With PBEsol, we obtain for a neutral N interstitial in CuMn4GaSe8 (I-4m2) (28-atom cell, from the pure elements) a defect formation energy of 2.1 eV.